Computed values

We ran r2SCAN on a stack of monoclinic HfO2(010) between Pt(111) electrodes (interface no. 1) (remark: one small model of the interface) and found that its interfacial Pt–Hf bond density between electrode and oxide is 6.6 per nm², its mean Pt-Hf bond length across the electrode/oxide interface is 2.91 Å, its interfacial Pt–O bond density between electrode and oxide is 7.5 per nm² and its mean Pt-O bond length across the electrode/oxide interface is 2.08 Å.